DFT results

α-tungstia in P4/nmm, No. 129, holes in the valence band by HSE06 + SOC -> highest power factor normalised by the relaxation time at room temperature 15 ×10¹⁰ W/(m K² s), highest power factor normalised by the relaxation time at 600 K 30 ×10¹⁰ W/(m K² s), highest power factor normalised by the relaxation time at 900 K 47 ×10¹⁰ W/(m K² s)
cubic Se7 Te1 Zn8 in F-43m, No. 216, holes in the valence band by HSE06 + SOC -> highest power factor normalised by the relaxation time at room temperature 6.2 ×10¹⁰ W/(m K² s), highest power factor normalised by the relaxation time at 600 K 18 ×10¹⁰ W/(m K² s), highest power factor normalised by the relaxation time at 900 K 31 ×10¹⁰ W/(m K² s)
monoclinic Ba1 Cu1 N1 in C2/c, No. 15, holes in the valence band by HSE06 + SOC -> highest power factor normalised by the relaxation time at room temperature 4.4 ×10¹⁰ W/(m K² s), highest power factor normalised by the relaxation time at 600 K 11 ×10¹⁰ W/(m K² s), highest power factor normalised by the relaxation time at 900 K 17 ×10¹⁰ W/(m K² s)
α-zirconium disulfate, n-type conduction by HSE06 + SOC -> highest power factor normalised by the relaxation time at room temperature 15 ×10¹⁰ W/(m K² s), highest power factor normalised by the relaxation time at 600 K 24 ×10¹⁰ W/(m K² s), highest power factor normalised by the relaxation time at 900 K 28 ×10¹⁰ W/(m K² s)
monoclinic AlNbO<sub>4</sub> (aluminum orthoniobate) in C2/m, No. 12, n-type conduction by r2SCAN + SOC -> peak relaxation-time-normalized power factor at room temperature with S at least 100 μV K⁻¹ in absolute value 7.5 ×10¹⁰ W/(m K² s)
trigonal Mg5 Sb4 Sr1 in P-3m1, No. 164, n-type conduction by r2SCAN + SOC (remark: The undoped crystal's own electrons and holes change the coefficient by 10 μV/K or more up to 10¹⁹ per cm³ at 900 K, and the second set's often at heavier doping and lower temperature too. Those values hang on the gap, and on giving electrons and holes the same relaxation time. r2SCAN usually makes a gap too narrow. HSE06 gives these bands a gap of 0.71 eV) -> highest power factor normalised by the relaxation time at room temperature 15 ×10¹⁰ W/(m K² s), highest power factor normalised by the relaxation time at 600 K 32 ×10¹⁰ W/(m K² s), highest power factor normalised by the relaxation time at 900 K 47 ×10¹⁰ W/(m K² s)
GaSi3C3N in Pm, electrons by HSE06 + SOC -> highest power factor normalised by the relaxation time at room temperature 5.5 ×10¹⁰ W/(m K² s), highest power factor normalised by the relaxation time at 600 K 23 ×10¹⁰ W/(m K² s), highest power factor normalised by the relaxation time at 900 K 49 ×10¹⁰ W/(m K² s)
tetragonal MgMoO<sub>4</sub> (magnesium molybdate) in I4<sub>1</sub>/amd, No. 141, n-type conduction by HSE06 + SOC -> highest power factor normalised by the relaxation time at room temperature 8.0 ×10¹⁰ W/(m K² s), highest power factor normalised by the relaxation time at 600 K 22 ×10¹⁰ W/(m K² s), highest power factor normalised by the relaxation time at 900 K 31 ×10¹⁰ W/(m K² s)
monoclinic Se2 Sn1 Sr1 in Cm, No. 8, n-type conduction by r2SCAN + SOC (remark: The undoped crystal's own electrons and holes change the coefficient by 10 μV/K or more up to 10¹⁸ per cm³ at 600 K and up to 10¹⁹ at 900 K, and the second set's often at heavier doping and lower temperature too. Those values hang on the gap, and on giving electrons and holes the same relaxation time. r2SCAN usually makes a gap too narrow. HSE06 gives these bands a gap of 0.62 eV) -> peak relaxation-time-normalized power factor at room temperature with S at least 100 μV K⁻¹ in absolute value 4.6 ×10¹⁰ W/(m K² s), peak relaxation-time-normalized power factor at 600 K with S at least 100 μV K⁻¹ in absolute value 15 ×10¹⁰ W/(m K² s), peak relaxation-time-normalized power factor at 900 K with S at least 100 μV K⁻¹ in absolute value 42 ×10¹⁰ W/(m K² s)
hexagonal Br2 H12 Sr7 in P-6, No. 174, holes in the valence band by r2SCAN + SOC -> highest power factor normalised by the relaxation time at room temperature 10 ×10¹⁰ W/(m K² s), highest power factor normalised by the relaxation time at 600 K 19 ×10¹⁰ W/(m K² s), highest power factor normalised by the relaxation time at 900 K 26 ×10¹⁰ W/(m K² s)
orthorhombic Ca3 Sn2 Sr1 in Pmc2<sub>1</sub>, No. 26, holes in the valence band by HSE06 + SOC -> highest power factor normalised by the relaxation time at room temperature 4.5 ×10¹⁰ W/(m K² s), highest power factor normalised by the relaxation time at 600 K 9.8 ×10¹⁰ W/(m K² s), highest power factor normalised by the relaxation time at 900 K 14 ×10¹⁰ W/(m K² s)
rhombohedral B12 H12 I1 K3 in R-3m, No. 166, holes in the valence band by r2SCAN + SOC -> highest power factor normalised by the relaxation time at room temperature 10 ×10¹⁰ W/(m K² s), highest power factor normalised by the relaxation time at 600 K 10 ×10¹⁰ W/(m K² s), highest power factor normalised by the relaxation time at 900 K 9.1 ×10¹⁰ W/(m K² s)
monoclinic Hg3 Se2 Te1 in Cc, No. 9, n-type conduction by r2SCAN + SOC (remark: The undoped crystal's own electrons and holes change the coefficient by 10 μV/K or more up to 10¹⁸ per cm³ at 300 K, up to 10¹⁹ at 600 K and up to 10¹⁹ at 900 K, and the second set's often at heavier doping and lower temperature too. Those values hang on the gap, and on giving electrons and holes the same relaxation time. r2SCAN can close a real gap. HSE06 gives these bands a gap of 0.01 eV) -> highest power factor normalised by the relaxation time at room temperature 1.2 ×10¹⁰ W/(m K² s), highest power factor normalised by the relaxation time at 600 K 3.2 ×10¹⁰ W/(m K² s), highest power factor normalised by the relaxation time at 900 K 6.0 ×10¹⁰ W/(m K² s)
Cu2CdGeTeSe3 in Cm, electrons by HSE06 + SOC -> highest power factor normalised by the relaxation time at room temperature 2.5 ×10¹⁰ W/(m K² s), highest power factor normalised by the relaxation time at 600 K 9.0 ×10¹⁰ W/(m K² s), highest power factor normalised by the relaxation time at 900 K 18 ×10¹⁰ W/(m K² s)
beta-hafnium nitride iodide, n-type conduction by r2SCAN + SOC (remark: The undoped crystal's own electrons and holes change the coefficient by 10 μV/K or more up to 10¹⁹ per cm³ at 900 K, and the second set's often at heavier doping and lower temperature too. Those values hang on the gap, and on giving electrons and holes the same relaxation time. r2SCAN usually makes a gap too narrow. HSE06 gives these bands a gap of 1.32 eV) -> highest power factor normalised by the relaxation time at room temperature 12 ×10¹⁰ W/(m K² s), highest power factor normalised by the relaxation time at 600 K 24 ×10¹⁰ W/(m K² s), highest power factor normalised by the relaxation time at 900 K 36 ×10¹⁰ W/(m K² s)
trigonal As1 B1 O5 Pb1 in P3<sub>1</sub>, No. 144, holes in the valence band by r2SCAN + SOC -> highest power factor normalised by the relaxation time at room temperature 10 ×10¹⁰ W/(m K² s), highest power factor normalised by the relaxation time at 600 K 15 ×10¹⁰ W/(m K² s), highest power factor normalised by the relaxation time at 900 K 19 ×10¹⁰ W/(m K² s)
Ca5GeSe6 in C2/m, electrons by r2SCAN + SOC -> highest power factor normalised by the relaxation time at room temperature 11 ×10¹⁰ W/(m K² s), highest power factor normalised by the relaxation time at 600 K 31 ×10¹⁰ W/(m K² s), highest power factor normalised by the relaxation time at 900 K 51 ×10¹⁰ W/(m K² s)
orthorhombic Be1 Ge1 N2 in Pna2<sub>1</sub>, No. 33, n-type conduction by r2SCAN + SOC -> highest power factor normalised by the relaxation time at room temperature 2.4 ×10¹⁰ W/(m K² s), highest power factor normalised by the relaxation time at 600 K 6.6 ×10¹⁰ W/(m K² s), highest power factor normalised by the relaxation time at 900 K 13 ×10¹⁰ W/(m K² s)
Ga2Ti2O7 in P21/c, electrons by r2SCAN + SOC -> highest power factor normalised by the relaxation time at room temperature 13 ×10¹⁰ W/(m K² s), highest power factor normalised by the relaxation time at 600 K 16 ×10¹⁰ W/(m K² s), highest power factor normalised by the relaxation time at 900 K 16 ×10¹⁰ W/(m K² s)
YRh3C in Pm-3m, holes by r2SCAN + SOC (remark: The undoped crystal's own electrons and holes change the coefficient by 10 μV/K or more up to 10²⁰ per cm³ at 300 K, up to 10²¹ at 600 K and up to 10²¹ at 900 K, and the second set's often at heavier doping and lower temperature too. Those values, of which some even have their sign reversed, hang on the overlap, and on giving electrons and holes the same relaxation time. r2SCAN can close a real gap. HSE06 gives these bands no gap) -> highest power factor normalised by the relaxation time at room temperature 4.1 ×10¹⁰ W/(m K² s), highest power factor normalised by the relaxation time at 600 K 7.8 ×10¹⁰ W/(m K² s), highest power factor normalised by the relaxation time at 900 K 10 ×10¹⁰ W/(m K² s)
orthorhombic Cu1 Ge1 Ir1 S4 in Imma, No. 74, n-type conduction by r2SCAN + SOC (remark: The undoped crystal's own electrons and holes change the coefficient by 10 μV/K or more up to 10¹⁸ per cm³ at 900 K, and the second set's often at heavier doping and lower temperature too. Those values hang on the gap, and on giving electrons and holes the same relaxation time. r2SCAN usually makes a gap too narrow. HSE06 gives these bands a gap of 1.37 eV) -> highest power factor normalised by the relaxation time at room temperature 3.5 ×10¹⁰ W/(m K² s), highest power factor normalised by the relaxation time at 600 K 12 ×10¹⁰ W/(m K² s), highest power factor normalised by the relaxation time at 900 K 24 ×10¹⁰ W/(m K² s)
Hg2CdS3 in Cc, electrons by r2SCAN + SOC (remark: The undoped crystal's own electrons and holes change the coefficient by 10 μV/K or more up to 10¹⁸ per cm³ at 600 K and up to 10¹⁸ at 900 K, and the second set's often at heavier doping and lower temperature too. Those values hang on the gap, and on giving electrons and holes the same relaxation time. r2SCAN usually makes a gap too narrow. HSE06 gives these bands a gap of 0.94 eV) -> highest power factor normalised by the relaxation time at room temperature 0.84 ×10¹⁰ W/(m K² s), highest power factor normalised by the relaxation time at 600 K 2.4 ×10¹⁰ W/(m K² s), highest power factor normalised by the relaxation time at 900 K 4.7 ×10¹⁰ W/(m K² s)
Ba2Cu2O3 in C2/m, holes by HSE06 + SOC -> highest power factor normalised by the relaxation time at room temperature 24 ×10¹⁰ W/(m K² s), highest power factor normalised by the relaxation time at 600 K 32 ×10¹⁰ W/(m K² s), highest power factor normalised by the relaxation time at 900 K 32 ×10¹⁰ W/(m K² s)
tetragonal Ag1 In2 P1 Se2 in I-4m2, No. 119, holes in the valence band by HSE06 + SOC -> highest power factor normalised by the relaxation time at room temperature 9.7 ×10¹⁰ W/(m K² s), highest power factor normalised by the relaxation time at 600 K 33 ×10¹⁰ W/(m K² s), highest power factor normalised by the relaxation time at 900 K 56 ×10¹⁰ W/(m K² s)